DFT results

Within r2SCAN meta-GGA, the (01$\bar{1}$2) surface plane of Sr$_{2}$MgNi$_{16}$ in R3m, no. 160 is found to have an E$_{surf}$ of 1.6 J/m^2. Within r2SCAN meta-GGA, the (310) surface plane of MnCo$_{2}$Ga$_{8}$ in Cmmm, no. 65 is found to have an E$_{surf}$ of 1.1 J/m^2. The (103) surface plane of BaMg$_{5}$Sn$_{2}$ in Immm, no. 71 was studied in r2SCAN meta-GGA, where its E$_{surf}$ equals 0.6 J/m^2. Within r2SCAN meta-GGA, the (101) surface plane of Ca$_{3}$Hg in Pnma, no. 62 is found to have an E$_{surf}$ of 0.6 J/m^2. The (11$\bar{2}$0) surface plane of MnFeGa in P6$_{3}$/mmc, no. 194 was studied in r2SCAN meta-GGA, where its E$_{surf}$ equals 1.7 J/m^2. Within r2SCAN meta-GGA, the (10$\bar{1}$3) surface plane of Ti$_{6}$Ge$_{2}$C in P$\bar{3}$m1, no. 164 is found to have an E$_{surf}$ of 2.1 J/m^2. Within r2SCAN meta-GGA, the (10-11) surface of MnPdGe in P-62m is found to have an E$_{surf}$ of 1.1 J/m^2. Within r2SCAN meta-GGA, the (211) surface plane of LiNi$_{4}$Cd$_{8}$ in I4/mmm, no. 139 (spin polarisation off) is found to have an E$_{surf}$ of 1.0 J/m^2.